First-principles data

compound; space group; theory; density of states within about 0.2 eV of the Fermi energy [states/eV per atom]; spin polarization ratio near the Fermi energy [%]; largest single-site spin moment (m_max) [μ_B]
CoPd4Ni3; P3m1; HSE06; 0.525; -58.75; 2.157